DFT results

Task: estimate the HSE06+D3 result for Sb16Se21S3 (P-1).
Answer: net magnetic moment 0.0 μB/atom

Task: estimate the DFT (r2SCAN) result for Y4GeSe3 (I4/mmm).
Answer: ratio of the second-greatest to the greatest of the three principal plasma energies 1, share of sunlight that a flat surface absorbs 56 %, transmittance of daylight through a film 10 nm thick 53 %, plasmonic quality −ε1/ε2 at 633 nm 0.00, reflectance at 633 nm 25 % and contrast of the reflectance between polarisations at 633 nm 4 points

Q: What does full matrix elements in PBEsol, on HSE06's bands give for Al5C3N (P6_3/mmc)?
A: The electron mobility from full matrix elements is 280 cm²/(V s).

Task: estimate the Boltzmann equation in PET-OMat, on a structure that the potential relaxed and DFT didn't result for MnWO4 (P2/c) (temperature: 300) (remark: without scattering by spins).
Answer: lattice thermal conductivity along b at 300 K by the Boltzmann equation in a learned potential 3.86 W/(m K) and lattice thermal conductivity along c at 300 K by the Boltzmann equation in a learned potential 7.39 W/(m K)